Formula & Symmetry & System & Functional & Remark & Result \\
\hline
beta-MgMoO$_{4}$ & - & under biaxial strain of -0.75% in the (001) plane & r²SCAN & - & strain-induced change in total energy 1.051 meV atom⁻¹; average in-plane stress (tensile positive) -1.400 GPa \\
Pt$_{2}$In$_{3}$ & No. 164 & [0001] axis strained uniaxially by -4.5% & vdW-DF-cx & doubtful & strain-induced change in total energy 20.03 meV atom⁻¹ \\
Ba$_{3}$ZnSe$_{4}$ & No. 167 & [0001] axis strained uniaxially by +1.6% & WC & - & strain-induced change in total energy 1.402 meV atom⁻¹; uniaxial stress σ (positive in tension) 0.900 GPa \\
Co$_{2}$Pt$_{2}$Ni$_{3}$ & No. 12 & [010] axis strained uniaxially by +0.8% & PET-OMat-S (machine-learned potential) & - & strain-induced change in total energy 0.357 meV atom⁻¹; uniaxial stress σ (positive in tension) 1.151 GPa \\
Mn$_{3}$Pt$_{7}$ & No. 12 & [010] axis strained uniaxially by -1% & PET-OMat-S (machine-learned potential) & - & strain-induced change in total energy 0.631 meV atom⁻¹; uniaxial stress σ (positive in tension) -1.286 GPa \\
Sc$_{2}$GaAlN$_{4}$ & No. 82 & [110] axis strained uniaxially by -3% & MACE-MPA-0 (machine-learned potential) & - & strain-induced change in total energy 5.002 meV atom⁻¹; uniaxial stress σ (positive in tension) -4.342 GPa \\
RbZnAuTe2 & Cmme & -1.2% biaxial strain in the (010) plane & r²SCAN & - & strain-induced change in total energy 1.078 meV atom⁻¹; average in-plane stress (tensile positive) -0.392 GPa \\
CuSiO$_{3}$ & No. 51 & (001)-plane biaxial strain: -2.4%, cell clamped out of plane & PET-OMat-S+D3(BJ) (machine-learned potential) & not the ground state & strain-induced change in total energy 8.661 meV atom⁻¹; average in-plane stress (tensile positive) -5.214 GPa \\
Pb$_{4}$SnS$_{3}$Se$_{2}$ & No. 139 & ε = +2% along [110], all other strain components zero & N12 & - & strain-induced change in total energy 3.606 meV atom⁻¹; uniaxial stress σ (positive in tension) 2.231 GPa \\
CO$_{2}$-III & No. 64 & under biaxial strain of +1.5% in the (010) plane & rVV10 & - & strain-induced change in total energy 0.331 meV atom⁻¹; average in-plane stress (tensile positive) 0.249 GPa \\
Ag4Cd2SiGeS8 & Pm & -2% biaxial strain in the (001) plane & r²SCAN & - & strain-induced change in total energy 3.974 meV atom⁻¹; average in-plane stress (tensile positive) -1.343 GPa \\
Fe5BGe2 & I4/mcm & +3% biaxial strain in the (100) plane, other dimensions held & GGA-PBEsol & doubtful & strain-induced change in total energy 22.11 meV atom⁻¹ \\